Computed values

[HSE06 ΔSCF on r2SCAN+rVV10 geometries] (101) surface of α-cristobalite SiO₂ with a single-silanol density of 4.9 nm⁻², C atom (bonded to H, 2 C and Mg; one of 7 alike) of intact adsorbed MgCp2, 0.61 nm⁻² coverage (remark: not checked against measurements; partly dissociated, with a bond stretched by over 18%): core-level C 1s binding-energy shift (relative to C bonded to H, 2 C and Mg in gaseous MgCp2) = -0.49 eV
[HSE06 ΔSCF on r2SCAN+rVV10 geometries] hydroxyl-covered monoclinic HfO₂(-111) with OH densities of 2.3 nm⁻² (terminal) and 2.3 nm⁻² (bridging), C atom (bonded to 3 H and C) of intact adsorbed MeCHO, 0.76 nm⁻² coverage (remark: not checked against measurements; a bond of the surface opens): core-level C 1s binding-energy shift (relative to C bonded to 3 H and C in gaseous MeCHO) = -1.89 eV